formula, symmetry, theory, bulk resistivity at room temperature [micro-ohm cm]
Ti₃VSi₂, #65, r²SCAN, 49.0